Simulation summary

Within LDA, Ca4Mg4SnGe3 [I4mm] is found to have a mixing enthalpy with respect to P4/nmm CaMgSn and P4/nmm CaMgGe of 9.805 meV per atom.